First-principles data

According to r2SCAN, Ca₄PdAu₂ (R3̄m) has a Vzz(Au) of -5.23 ×10²¹ V/m² and an EFG asymmetry (Au) of 0.00.